First-principles data

r2SCAN+rVV10 predicts that C16H12AgClN2O4S (No. 2) has an E_form of 0.02 eV per atom.
DFT (r2SCAN) gives CaZnIn2 (No. 63) a minimum zinc–indium bond distance d_min of 2.82 Å and a minimum calcium–zinc bond distance d_min of 3.18 Å.
DFT (r2SCAN) predicts that PrTa3O9 (P21/m) has a minimum tantalum–oxygen bond distance d_min of 1.84 Å and a minimum praseodymium–oxygen bond distance d_min of 2.46 Å.
DFT (r2SCAN) predicts that TiNb (No. 51) has an electronic density of states at the Fermi level N(E_F) of 1.42 per eV per atom.